First-principles data

With r²SCAN, we obtain for CaLuSi2 (Pmmn) (species: Si) an energy released on reacting with solid Si of 0.08 eV per Si atom and a relative mass increase Δm/m0 for the first Si uptake step of 3.5 %.